Computed values

adsorbate-free Ir(111), Cl atom (in Cl3Ge; bonded to Ge) of reacted GeCl4 (split into Cl3Ge (on Ir) and Cl (on Ir)), adsorbate coverage of 0.98 per nm²
functional: r2SCAN ΔSCF on r2SCAN+rVV10 geometries
remark: not checked against measurements; other products may be lower
initial-state part of the Cl 2p3/2 shift (relative to Cl bonded to Ge in gaseous GeCl4, after adding the adsorbate-free surface's work function): 0.04 eV